DFT results

Pr3Si2S8Br (space group C2/c) | the study of doping limits (r2SCAN+rVV10, against HSE06's band edges) | n-type pinning energy below the CBM: 0.67 eV | p-type doping limit relative to the valence band maximum: 0.60 eV
Cu<sub>4</sub>SiP<sub>8</sub> (space group No. 88) | the study of doping limits (r2SCAN+rVV10, against HSE06's band edges) | n-type pinning energy below the CBM: 0.45 eV | p-type doping limit relative to the valence band maximum: 0.19 eV | lower of the two doping limits, each measured into the gap from its band edge: 0.19 eV
Ba<sub>5</sub>OS<sub>4</sub> (space group No. 79) | the study of doping limits (r2SCAN, against HSE06's band edges) | n-type pinning energy below the CBM: -0.91 eV | p-type doping limit relative to the valence band maximum: 1.22 eV | lower of the two doping limits, each measured into the gap from its band edge: -0.91 eV
CuGa<sub>3</sub>As<sub>2</sub>Te<sub>2</sub> (space group No. 115) | the study of doping limits (r2SCAN+rVV10, against HSE06's band edges) | n-type pinning energy below the CBM: 0.41 eV | p-type doping limit relative to the valence band maximum: -0.41 eV